Compound  Symmetry  Case  Theory  Result
InAl2Sb3  Imm2  -  HSE06@PBE  calculated direct band gap 1.493 eV
ordered Sn<sub>0.25</sub>Si<sub>0.75</sub>O<sub>2</sub>  C2/m  under uniaxial strain of -1% in the [010] direction  PET-MAD-S 1.6 (machine-learned potential)  E<sub>strain</sub> 1.394 meV atom⁻¹; uniaxial stress (tension positive) -5.242 GPa